PBE run on RuCuAl2(110) in P4/mmm, 8.5 Å film (remark: doubtful: it includes the strain energy of another functional's geometry) finished: surface energy σ = 1.55 J/m^2
r²SCAN run on KSrCO3F in P-6m2, (11-20) surface, 10.5 Å film finished: surface energy σ = 0.51 J/m^2
r²SCAN run on AgCu4Al5(010) in Cm, 4.1 Å film (remark: doubtful: it includes the strain energy of another functional's geometry) finished: surface energy σ = 1.28 J/m^2
PBEsol run on Fe2VN3(11-20) in P3m1, 6.0 Å film finished: surface energy σ = 1.73 J/m^2